Simulation summary

HSE06 predicts that polar orthorhombic ZrO$_{2}$ with Ce substituting for 12.5% of the cations (stress-free, one quasi-random Zr28Ce4O64 cell, single domain, axis 1 the long one and 3 along the polarization as counted from fluorite) (remark: not checked against measurements) has a piezoelectric stress coefficient e$_{33}$ of -1.49 C m⁻², a piezoelectric stress coefficient e$_{31}$ of -1.90 C m⁻², a piezoelectric stress coefficient e$_{32}$ of -1.74 C m⁻², a piezoelectric stress coefficient e$_{15}$ of -0.27 C m⁻² and a piezoelectric stress coefficient e$_{24}$ of 0.65 C m⁻².